{"formula": "Y3Te2S2(001) surface", "sg": "#12", "xc": "r²SCAN+rVV10", "work function Φ [eV]": 4.15}
{"formula": "Y3Te2Se2", "sg": "C2/m", "case": "(31-1) surface", "xc": "r²SCAN+rVV10", "work function Φ [eV]": 3.54}
{"formula": "CaAuGa", "sg": "Pnma", "case": "(201) surface", "xc": "PBEsol", "work function Φ [eV]": 3.36}
{"formula": "YCu2Si2(112) surface", "sg": "#139", "xc": "r2SCAN", "work function Φ [eV]": 4.37}
{"formula": "NbN (niobium nitride)", "sg": "#189", "case": "(10-11) slab", "xc": "r2SCAN", "work function Φ [eV]": 3.91, "measured": "NbN (phase not stated): work function 3.92 eV"}
{"formula": "Ba(O2)2 (barium superoxide)", "sg": "#15", "case": "(100) slab", "xc": "r2SCAN", "work function Φ [eV]": 4.45}
{"formula": "SrLa2Ga6(11-21) surface", "sg": "#191", "xc": "r2SCAN", "work function Φ [eV]": 3.59}
{"formula": "Tb5Te6", "sg": "C2/m", "case": "(010) surface", "xc": "r²SCAN+rVV10", "work function Φ [eV]": 3.22}
{"formula": "FeB-type MnB", "sg": "Pnma", "case": "(102) surface", "xc": "r2SCAN", "work function Φ [eV]": 4.60}
{"formula": "YCu4Si2(211) surface", "sg": "#136", "xc": "r2SCAN", "work function Φ [eV]": 4.18}
{"formula": "HfZr7(100) surface", "sg": "#71", "xc": "r2SCAN", "work function Φ [eV]": 3.23}
{"formula": "CoAl6(100) surface", "sg": "#63", "case": "no spin", "xc": "r²SCAN+rVV10", "work function Φ [eV]": 4.28}